Simulation summary

Sn2Au3Pd4 (001) surface (C2/m), 8.4 Å film | HSE06 | calculated bandgap energy 0.0 eV
SrBaLi2Sb2 (11-20) surface (P-3m1), 7.2 Å film | r2SCAN | calculated bandgap energy 1.1 eV
Pd5Rh (101) surface (P4/mmm), 10.6 Å film | HSE06 | calculated bandgap energy 0.0 eV
Sr3BaSb2O (I4mm) | HSE06 | calculated bandgap energy 1.4 eV
InK4Cl5 (I4/m) | HSE06 | calculated bandgap energy 4.1 eV
Zn3CrZr4 (110) surface (P4/mmm), 9.3 Å film | PBEsol | calculated bandgap energy 0.0 eV
TaNbN2 (P-62m) | HSE12 | calculated bandgap energy 0.0 eV
ZnLaAs2, thin (100)-oriented layer, about 8 Å thick (on the ordered crystal's own axes), with Cd for the outermost Zn | vdW-DF-cx | calculated bandgap energy 0.0 eV